First-principles data

WNbS4, sheet
functional: PBEsol
electronic density of states near the Fermi level (within about 0.4 eV): 0.438 states/eV per atom

orthorhombic TaTi (Cmmm), (010) surface plane, 11.5 Å film
functional: PBEsol
average distance from each atom to its closest neighbor: 2.722 angstrom
slab thickness between the outermost nuclei: 9.055 angstrom
minimum atomic pair distance r_min: 2.701 angstrom

rhombohedral ordered AlAs0.5Sb0.5 (R3m)
functional: PET-OMat-S+D3(BJ) (machine-learned potential)
lowest Γ-point phonon frequency excluding acoustic modes (imaginary reported as negative): 52.00 cm⁻¹

HInO2 (Pmn21), (100) surface, 10.0 Å film
functional: LAK
remark: doubtful: it includes the strain energy of another functional's geometry
surface energy σ: 1.39 J m-2